{"formula": "NbHfCaNaO6", "sg": "F-43m, No. 216", "xc": "LDA", "remark": "doubtful: it includes the strain energy of another functional's geometry", "ΔH_f [eV/atom]": -3.21}
{"formula": "Mg4Ag3", "sg": "I4/mmm", "xc": "OFR2", "remark": "doubtful: it includes the strain energy of another functional's geometry", "ΔH_f [eV/atom]": -0.17}
{"formula": "Al6NiCuRh4", "sg": "C2/m, No. 12", "xc": "r2SCAN", "mean atomic volume [A^3/atom]": 13.0}
{"formula": "CI3F3Si", "sg": "C2/m", "xc": "vdW-DF-C09", "remark": "doubtful", "hole effective mass (harmonic mean over directions) [m0]": 1.708}
{"formula": "Rh3CaGe2", "sg": "P6/mmm, No. 191", "case": "-3% [0001] uniaxial strain", "xc": "OFR2", "remark": "doubtful", "E(ε) − E(0) [meV atom⁻¹]": 13.27}
{"formula": "Co3Fe", "sg": "Pmmn", "xc": "HSE06", "theoretical E_gap [eV]": 0.00}
{"formula": "GaPdV6", "sg": "Pm-3, No. 200", "case": "same cell size and shape as Cr6PdGa", "xc": "r2SCAN", "remark": "doubtful: a missing or small moment may come from starting with too little spin, or none", "electronic density of states near the Fermi level (within about 0.2 eV) [states/eV per atom]": 1.474}
{"formula": "YSc4GaN6", "sg": "P2/m", "case": "+4.5% uniaxial strain along [100]", "xc": "PBEsol", "remark": "doubtful: the gap is so narrow that the bands may be inverted", "hole effective mass (harmonic mean over directions) [m0]": 0.320}